{"formula": "α-quartz SiO2(0001) with 9.7 geminal silanols per nm², then modified (OH replaced by F: 6.3 per nm²)", "case": "recoil ejection of SiF2 from the surface, kick along the outward normal to the group SiF2 as a whole, which has 2 Si-O bonds to the surface and whose Si lies 1.28 Å below the highest atom, 1.44 nm² cell at 0 K, one trajectory after a recoil of 17.77 eV, the departing fragment being the kicked atoms with any ligands that hung on them, less any that have broken away", "xc": "r²SCAN molecular dynamics", "remark": "may be off, as the trajectory didn't conserve energy well", "kinetic energy of the departing fragment along the normal (at 7.51 fs) [eV]": 15.06, "kinetic energy of the departing fragment along the normal (at 16.49 fs) [eV]": 10.12, "kinetic energy of the departing fragment along the normal (at 26.23 fs) [eV]": 5.76, "kinetic energy of the departing fragment along the normal (at 42.73 fs) [eV]": 1.42, "kinetic energy of the departing fragment along the normal (at 84.73 fs) [eV]": 0.21, "kinetic energy of the departing fragment along the normal (at 200.23 fs) [eV]": 0.06}
{"formula": "SiH3N(CH3)2 adsorbed on Si-terminated PtSi(011) (axes b < a < c) precovered with 5.1 F per nm²", "case": "surface cell area 1.58 nm²", "xc": "rev-vdW-DF2", "shortest bond from adsorbate H to surface Pt [Å]": 1.88, "C-N bond length within the adsorbate [Å]": 1.46, "N-Si bond length within the adsorbate [Å]": 1.70, "longest Si-H bond length within the adsorbate [Å]": 1.63}
{"formula": "the reactant complex of the gas-phase silylation AlCl3 + Si2Cl6 → Al(SiCl3)Cl2 + SiCl4", "case": "singlet", "xc": "r²SCAN-D4//ωB97X-D3(BJ)", "remark": "not checked against measurements", "enthalpy at 298 K relative to the separated reactants [kJ/mol]": -29.2}
{"formula": "reaction Ni(iPr-amd)2* → Ni(iPr-amd)* + iPr-amd* on Al-terminated Ni2Al3(10-11)", "case": "iPr-amd: N,N'-diisopropylacetamidinate", "xc": "harmonic transition-state theory on RPBE//rev-vdW-DF2", "log10 of the forward rate constant in s⁻¹ (200 °C)": 8.6, "log10 of the forward rate constant in s⁻¹ (300 °C)": 9.5, "log10 of the forward rate constant in s⁻¹ (400 °C)": 10.1, "log10 of the backward rate constant in s⁻¹ (300 °C, per site at unit coverages)": -8.9, "log10 of the reaction probability per collision from the gas (300 °C)": 0.0}
{"formula": "an S vacancy near the interface of amorphous SiO2 on monolayer MoS2", "case": "1.5 Å into the monolayer MoS2 from interface 1, at a site bonded to 3 Mo", "xc": "r²SCAN+rVV10", "remark": "one site in one model; shallow levels aren't counted; a broken-symmetry spin state", "stable charge with the Fermi level at the VBM of monolayer MoS2 [e]": 0.00, "stable charge with the Fermi level at the CBM of monolayer MoS2 [e]": -1}
{"formula": "alpha-Al2O3", "case": "Ca_Al–Ge_Al, charge -1, spin 1/2, about C3 symmetry, nucleus: Al with 6 O at 1.82 to 1.99 Å, 2.83 Å from the atom with the most spin, mean of 3 alike", "xc": "PBEsol on HSE06 geometries", "remark": "this charge is never the stable one; the isotropic part lacks core polarization", "isotropic ²⁷Al hyperfine coupling a [MHz]": -3.32, "axial ²⁷Al hyperfine coupling b (A∥ = a + 2b) [MHz]": 0.44}
{"formula": "gaseous Ru(CO)2(tBu-dad)", "case": "name: dicarbonyl(1,4-di-tert-butyl-1,4-diazabutadiene)ruthenium", "xc": "binary-encounter-Bethe (BEB) theory on G0W0 levels//ωB97X-D3(BJ)", "remark": "not checked against measurements; a ground state's spin is unsure", "peak total electron-impact ionization cross section [Å²]": 45.6, "electron energy at the peak of the ionization cross section [eV]": 76}
{"formula": "cubic Ir", "sg": "Fm-3m, cubic", "case": "substitutional Mn-Mn pair on Ir sites, supercell size 108 sites, actual separation 4.72 Å, lattice-site separation 4.72 Å, 2 shared neighboring host atoms, ↑↓ spin configuration", "xc": "DFT (r2SCAN)", "remark": "not checked against measurements", "energy of another magnetic state above this one (with parallel moments) [eV]": 0.017}
{"formula": "amorphous In-Ga-Zn oxide (In:Ga:Zn = 3:1:2)", "case": "O atom (bonded to 1 In, 1 Ga and 1 Zn; 3.49 Å from the defect) at an O vacancy (charge +2; the missing O was bonded to 1 In, 2 Ga and 1 Zn; nearest metals Zn at 2.2 Å, Ga at 2.3 Å, Ga at 2.4 Å, In at 2.5 Å and Zn at 3.4 Å)", "xc": "DFT (r2SCAN)", "remark": "such values missed their lab check; a learned potential made the glass", "quadrupole coupling C_Q of ¹⁷O [MHz]": 5.11, "field-gradient asymmetry η": 0.30}
{"formula": "HfO2", "sg": "Pca21", "case": "La on Hf's site next to N on O's site, charge 0, at a 4-fold site of O, C1 symmetry", "xc": "RPBE at r²SCAN's lattice", "remark": "the structure may be metastable in r2SCAN", "bond length N-O (at the defect) [Å]": 1.540}
{"formula": "bare Mo(110)", "case": "ordered monolayer of the carboxylic acid C7H5F9O2 (R-COOH → RCOO* + ½ H2, R = 1H,1H,2H,2H-perfluorohexyl), 2.38 molecules per nm², 1 per cell", "xc": "r²SCAN+rVV10 on rev-vdW-DF2 geometries", "remark": "not checked against measurements; a carboxylate has bent over, and binds through its carbon too", "reaction energy per molecule (from the uncoated surface and the gas, negative if favourable) [eV]": -2.97}
{"formula": "CH2OH adsorbed on the Rh(111) surface with 1.3 preadsorbed acetylacetonate ligands per nm²", "case": "1.57 nm² cell, acac: acetylacetonate", "xc": "rev-vdW-DF2", "net Bader charge on the adsorbate [e]": -0.07, "work function change on adsorption [eV]": -0.20, "highest harmonic wavenumber of the adsorbate [cm-1]": 3464}
{"formula": "cleavage of SiCl4* into SiCl3* and Cl* on CoSi(100) with Co/Si termination and 1.9 preadsorbed Cp per nm²", "case": "surface cell area 1.56 nm²", "xc": "RPBE//rev-vdW-DF2", "remark": "any barrier to entering the layer is left out; DFT didn't follow the whole path", "energy of the transition state relative to the gas-phase reactant [eV]": 1.00}
{"formula": "NH2/NH-terminated β-Si3N4(0001) (6.0 NH2 nm⁻², 6.0 NH nm⁻²)", "case": "band of the N-H stretch of hydrogen-bonded NH2 bonded to Si (the lower in wavenumber of 2 such; one mode per cell) at the reacting site after the step N-HfCl(NH2)2* + NH3 → N-Hf(NH2)3* + HCl (earlier: HfCl4 binds at N-H and loses Cl as HCl, then NH3 replaces the grafted group's Cl with NH2, releasing HCl (twice)), cell area 1.5 nm²", "xc": "DFT-PBEsol", "remark": "such values missed their lab check in r2SCAN+rVV10; the product may have lower forms", "harmonic wavenumber [cm-1]": 3042}
{"formula": "amorphous gallium zinc oxide (Ga:Zn = 1:2 in atomic ratio) with interstitial fluorine", "case": "site where it relaxes to a fluoride ion in the -1 charge state, d(F–Zn) = 2.04, 2.11, 2.14 Å, EF = EC, μ_F = ½E(F2)", "xc": "HISS", "remark": "a learned potential made the glass; not checked against measurements; one site in one model", "formation energy (charge -1) [eV]": -4.22}
{"formula": "reaction iPr-dad* + O* → CH3CH(CH3)NCHCHNC(CH3)CH3* + OH* on Ni(111)", "case": "iPr-dad: 1,4-diisopropyl-1,4-diazabutadiene", "xc": "optB88-vdW//rev-vdW-DF2", "remark": "the same calculation in rev-vdW-DF2 missed its lab check", "activation barrier from the separately adsorbed reactants [eV]": 1.06}